Calculations on the (111) generalized stacking fault at the midpoint of the 1/6[11-2] shear in an fcc Cu0.75Ni0.25 random solid solution (before any segregation) with DFT (r2SCAN) (remark: not checked against measurements; a lower, probably false magnetic state was set aside; this method probably overstates the magnetism) yield a generalized stacking-fault energy γ_GSF of 221 mJ/m².
With r2SCAN+rVV10, we obtain for the reaction BH2* + H* → BH* + H2(g) (elimination from an adsorbed fragment; the group's H leaves with the other site's H, and its B atom bonds to that site) at two bonded surface atoms (Si-BH2 and Si-H) on otherwise H-passivated Si(110) surface (slab area 1.25 nm² per cell) (remark: not checked against measurements; an unconfirmed saddle) an activation energy Ea of 1.97 eV and a reverse barrier height measured from the adsorbed product state of 0.11 eV.
With ωB97M-V//ωB97X-D3(BJ), we obtain for the gas-phase dissociation TeS2 → TeS + S (remark: not checked against measurements) a D_0 of 2.44 eV.
Calculations on the SiH3 adsorbate on a tetragonal MoSi2(112) slab with Si termination and a pre-existing O adlayer of 7.3 atoms nm⁻² (cell cross-section 1.24 nm^2) with rev-vdW-DF2 (remark: this method missed its lab check on clean surfaces; the surface itself rearranges; the layer rearranges into a lower form than its reference; the layer has a lower arrangement that the search missed; may include a further rebuilding of the surface) yield an E_f (vs. SiH4(g), H2(g)) of -1.01 eV and a change in E_ads with respect to the pristine surface (positive = less strongly bound) of -0.22 eV.
With r2SCAN with HSE06 band edges, we obtain for a tungsten-on-boron substitution (W_B) in c-BN (remark: an unsure finite-size correction; such peaks were too low in GaN) a photoluminescence peak energy for radiative recombination of a conduction-band electron with the defect in charge state +2 of 3.87 eV.
With r2SCAN+rVV10, we obtain for a (001)-oriented ferroelectric KNbO3 film (P4mm) sandwiched between short-circuited TiC(001) electrodes (17 cation planes thick, ending in KO, rock-salt TiC strained to fit the film, abrupt single-domain model, planes counted from the interface that the polarization points away from) (remark: not checked against measurements; the electrode is strained by up to 8.1%) an average Bader charge of the cations in cation plane 1 of 0.80 e, an average Bader charge of the cations in cation plane 2 of 2.86 e, an average Bader charge of the cations in cation plane 3 of 0.83 e, an average Bader charge of the cations in cation plane 4 of 2.87 e, an average Bader charge of the cations in cation plane 5 of 0.83 e and an average Bader charge of the cations in cation plane 6 of 2.87 e.
With r2SCAN on r2SCAN+rVV10 geometries, we obtain for a surface O atom (bonded to C and Si; 0.8 Å below the surface's top heavy atom; one of 4 alike) of α-cristobalite SiO2(101) slab carrying 4.9 OCH3 per nm² of surface a Q_Bader of O (ground state) of -1.40 e and a Q_Bader of O (final state, incl. core-hole charge) of -0.78 e.
Calculations on the gas-phase dissociation MoCp(OMe)⁺ → Mo(OMe)⁺ + Cp with ωB97M-V//ωB97X-D3(BJ) (remark: not checked against measurements) yield an E_diss at 0 K of 5.31 eV.
Calculations on the reaction AlH(Cp)* → AlH* + (Cp)* on Al/Rh-terminated RhAl(110) with rev-vdW-DF2 yield a length of the breaking Al-C bond in the transition state of 2.76 Å, a transition-state imaginary-mode wavenumber with immobile slab atoms, sign dropped of 131 cm^-1, a Bader charge on the adsorbate in the transition state (net) of 0.51 e and a zero-point energy contribution to the forward activation barrier of -0.02 eV.
With scalar-relativistic r2SCAN, we obtain for an isolated pair of neutral Cd and Ir atoms (lowest electronic state found, the interaction energy over the bare nuclei's repulsion) (remark: not checked against measurements; lacks spin-orbit coupling, which matters here) a screening function φ(1.1 Å) of 0.00374, a screening function φ(1.2 Å) of 0.00264, a screening function φ(1.3 Å) of 0.00185, a screening function φ(1.4 Å) of 0.00129, a screening function φ(1.5 Å) of 0.000899 and a screening function φ(1.6 Å) of 0.000618.
Calculations on a Zn atom (bonded to 4 O; 3.54 Å from the defect) at an O vacancy holding two H (charge +2; as one H on metal and a hydroxyl; the missing O was bonded to 1 In and 3 Zn; nearest metals Zn at 1.9 Å, Zn at 1.9 Å, In at 2.4 Å, Zn at 2.5 Å and Zn at 3.0 Å) in amorphous In-Zn-O with In:Zn = 1:3 with LAK on r2SCAN geometries (remark: such values missed their lab check; a learned potential made the glass) yield a ⁶⁷Zn quadrupolar coupling constant C_Q of -20.3 MHz.
With B3LYP-D4/C-PCM, we obtain for the transition state in the aqueous oxidation of the Si-Si bond of SiH3-SiH3 (a cluster model of silicon) by H2SO5 (3 further explicit waters, etchant at 1 mol/L, its parts already together, one-step oxidation; at this point: 2 Si-O bonds form, Si-Si breaks, O-O breaks and 2 H transfers) a Si-Si bond distance (bond to the leaving group) of 2.445 Å, a magnitude of the unstable-mode frequency of 586 cm^-1, a bond-forming Si–O distance of 2.042 Å and an angle θ between the incipient bond and the bond to the leaving group (LG) of 71 °.
Calculations on CaTiO3 crystallized in a perovskite lattice ((001) film at +3% biaxial strain, space group Pmn21, pseudocubic axes a ≤ b) with DFT (LDA) (remark: not checked against measurements) yield an average a-axis polar displacement of titanium atoms of 0.108 Å, a mean polar off-centring of titanium along the b axis of 0.108 Å and a mean Ti polar displacement ⟨uc⟩ of 0.000 Å.
Calculations on a fluorine-on-oxygen substitution (F_O) in cubic Sc2O3 (space group Ia-3) (charge state +1) with DFT (r2SCAN) yield a Q_O (Bader, single atom at r = 4.0 Å from the defect centre) of -1.37 e, an avg. Bader charge (2 O sites, 4.2 Å from defect center) of -1.37 e and a Q_O (Bader, single atom at r = 4.3 Å from the defect centre) of -1.37 e.
Calculations on atomic H adsorbed on Al-terminated θ-CuAl2(001) precovered with 2.2 acac per nm² (1.83 nm² cell, acac: acetylacetonate) with optB88-vdW//rev-vdW-DF2 (remark: the same calculation in rev-vdW-DF2 missed its lab check on clean surfaces; the layer has a lower arrangement that the search missed; the clean surface's cell may differ in width) yield a change in E_ads with respect to the pristine surface (positive = less strongly bound) of -0.18 eV.
Calculations on p-toluidine adsorbed on amorphous Si3N4 with surface densities of 4.3 NH2 and 4.3 NH per nm² (1.16 nm² periodic slab, gas held at 10 Pa) with transition-state theory on ωB97M-V//r2SCAN+rVV10 (remark: not checked against measurements; one patch of a glass that a learned potential made; the slab has a lower form) yield a log10 of the fractional coverage of physisorbed or chemisorbed intact molecules in equilibrium with the gas at 250 °C, not counting reactions of -5.6.